DFT results

* CrGeTe2 (Pnnm), +1.6% biaxial strain in the (001) plane: PET-OMat-S (machine-learned potential) elastic strain energy 2.796 meV atom⁻¹, mean in-plane normal stress in the tension-positive convention 1.093 GPa
* KMgAs (P4/nmm): r2SCAN0 theoretical band gap 3.03 eV